First-principles data

GaN3Sc2 (I4/mmm, #139)
functional: DFT-r2SCAN
calculated min. direct gap: 0.905 eV

antifluorite Rb2Se
functional: PBE0@PBE
calculated min. direct gap: 3.806 eV

cooperite (PtS), +3% [001] uniaxial strain
functional: GW (G₀W₀@PBE)
calculated min. direct gap: 0.977 eV
lab value: unstrained PtS (tetragonal, B17, P42/mmc): optical gap 0.8 eV (polycrystal)

Cd2SSe (P-4m2), -1% uniaxial strain along [001]
functional: GLLB-SC
calculated min. direct gap: 1.840 eV

InNaSe2 (R-3m, #166), -2.4% biaxial strain parallel to (0001)
functional: PBE+D3(BJ)+SOC
calculated min. direct gap: 1.322 eV

GePtZr (F-43m, #216)
functional: GW (G₀W₀@PBE)
calculated min. direct gap: 2.431 eV

TeZn (F-43m, #216), -1.5% biaxial strain parallel to (110)
functional: DFT-HSE06
calculated min. direct gap: 2.267 eV
lab value: unstrained TeZn (sphalerite, F-43m): band gap 2.25 eV (at Γ)

anatase (O2Ti), +1% biaxial strain parallel to (001)
functional: GW (G₀W₀@PBE)
calculated min. direct gap: 3.877 eV
lab value: unstrained O2Ti (anatase, I41/amd): smallest direct gap 3.5 eV